Task: estimate the r2SCAN ΔSCF on r2SCAN+rVV10 geometries result for an F atom (bonded to W; one of 6 alike) of intact adsorbed WF6 on β-Si3N4(0001) termination carrying 6.0 NH2 + 6.0 NH per nm² (surface coverage 0.67 nm⁻²) (remark: its lab check passed, but had no case like this; less sure, as electrons probably drifted into a level that the hole pulls down).
Answer: core-level F 1s binding energy (from the vacuum level of the adsorbate-free surface, calibrated to one measured line) 689.64 eV

Task: estimate the PBEsol ΔSCF on r2SCAN+rVV10 geometries result for an F atom (in F4W; bonded to W) of the adsorbed product of the step WF5* → WF4* + F* (earlier: WF6 dissociates at its bond to F) on pristine Mo(110) (surface coverage 0.89 nm⁻²) (remark: its lab check passed, but had no case like this; the product may have lower forms).
Answer: core-level F 1s binding energy (from the Fermi level, calibrated to one measured line) 684.74 eV

Task: estimate the HSE06 ΔSCF result for an added F atom (bonded to 1 Si at 1.61 Å; 0.7 Å into the amorphous SiO2 from the interface) at a Si dangling bond (backed by three Si) with added F (charge 0; 0.1 Å into the Si from the interface) in a stack of (001)Si/SiO2 structure (model no. 3) (remark: atoms' shifts narrowly missed their lab check; one small model of the interface).
Answer: core-level F 1s binding energy (from the valence band maximum of Si, calibrated to one measured line) 684.99 eV

Q: What does r2SCAN ΔSCF on r2SCAN+rVV10 geometries give for an F atom (in BF2; bonded to B; one of 2 alike) of reacted BF3 (split into BF2 (on O) and F (on Si)) on dehydrated amorphous SiO2 with strained, exposed Si sites and 1.4 free OH/nm² (surface coverage 0.69 nm⁻²) (remark: its lab check passed, but had no case like this; one small patch, and a learned potential made the glass; the surface is metastable, as it has a lower form; other products may be lower)?
A: The core-level F 1s binding energy (from the vacuum level of the adsorbate-free surface, calibrated to one measured line) is 693.42 eV.

Q: What does RPBE ΔSCF on r2SCAN+rVV10 geometries give for an F atom (bonded to Si of the surface; one of 3 alike) of reacted ClF3 (split into Cl (on Si) and 3 × F (on Si)) on bare CoSi2(111), ending in a Si-Co-Si trilayer (coverage 0.91 per nm²) (remark: its lab check passed, but had no case like this; other products may be lower)?
A: The core-level F 1s binding energy (from the Fermi level, calibrated to one measured line) is 685.00 eV.

Task: estimate the HSE06 ΔSCF on r2SCAN+rVV10 geometries result for a surface F atom (bonded to Si; level with the surface's top heavy atom; one of 9 alike) of Si(111), with one F on each top Si atom (remark: an idealized termination).
Answer: core-level F 1s binding energy (from the vacuum level, calibrated to one measured line) 691.82 eV

Task: estimate the HSE06 ΔSCF on r2SCAN+rVV10 geometries result for an F atom (in F5W; bonded to W, and to 2 Hf of the surface) of reacted WF6 (split into F5OW (with O from the slab, on Hf) and F (on Hf)) on bare monoclinic HfO2(001) (coverage 0.95 per nm²) (remark: its lab check passed, but had no case like this; the surface is metastable, as it has a lower form; other products may be lower).
Answer: core-level F 1s binding energy (from the vacuum level of the adsorbate-free surface, calibrated to one measured line) 692.49 eV

Task: estimate the RPBE ΔSCF on r2SCAN+rVV10 geometries result for an F atom (bonded to C; one of 6 alike) of intact adsorbed hexafluoroacetylacetone (enol) on bare cubic TaN(100), distorted (coverage 0.65 per nm²) (remark: its lab check passed, but had no case like this; the thin slab distorts; the surface is metastable, as it has a lower form; the slab is probably too thin, so it may be 0.4 eV off).
Answer: core-level F 1s binding energy (from the Fermi level, calibrated to one measured line) 688.25 eV

Task: estimate the RPBE ΔSCF on r2SCAN+rVV10 geometries result for an F atom (in F4W; bonded to W; one of 2 alike) of reacted WF6 (split into F4W (on Al and Ru) and 2 × F (on Al and Ru)) on bare RuAl(110) (coverage 1.00 per nm²) (remark: its lab check passed, but had no case like this; other products may be lower).
Answer: core-level F 1s binding energy (from the Fermi level, calibrated to one measured line) 684.68 eV

Task: estimate the r2SCAN ΔSCF on r2SCAN+rVV10 geometries result for a surface F atom (bonded to Al; accepting an H bond from Cl; 0.4 Å above the adsorbate-free surface's top heavy atom) beside intact adsorbed HCl on amorphous Al2O3 with a surface fluorine density of 7.2 nm⁻² (surface coverage 0.90 nm⁻²) (remark: its lab check passed, but had no case like this; one small patch, and a learned potential made the glass; the surface is metastable, as it has a lower form; a bond of the surface opens).
Answer: core-level F 1s binding energy (from the vacuum level of the adsorbate-free surface, calibrated to one measured line) 691.97 eV

Q: What does r2SCAN ΔSCF on r2SCAN+rVV10 geometries give for an F atom (bonded to C; one of 4 alike) of intact adsorbed hexafluorobutadiene on clean (100)-oriented TiN surface (surface coverage 0.86 nm⁻²) (remark: its lab check passed, but had no case like this; partly dissociated, with a bond stretched by over 18%; at best metastable, as a reacted form is lower)?
A: The core-level F 1s binding energy (from the Fermi level, calibrated to one measured line) is 686.89 eV.

Q: What does PBEsol ΔSCF on r2SCAN+rVV10 geometries give for an F atom (in F5W; bonded to W, and to Ru of the surface; F-W 2.04 Å, F-surface Ru 2.27 Å; one of 2 alike) of the adsorbed product of the step WF6 → WF5* + F* on pristine Ru(0001) (surface coverage 0.99 nm⁻²) (remark: its lab check passed, but had no case like this; the product may have lower forms)?
A: The core-level F 1s binding energy (from the Fermi level, calibrated to one measured line) is 683.72 eV.